Calculated properties

IrAgS2 in P21/m was studied in r²SCAN, where its density equals 7.70 g/cm³ and its energy above competing phases equals 0 meV/atom.

Pt3CrSi2 in P-62m was studied in r²SCAN, where its largest atomic moment equals 3.35 μB, its magnetisation equals 0.00 T, its size of the spin polarisation at Fermi level equals 0.00 % and its lead of parallel spins over the best other order equals -164 meV per magnetic atom.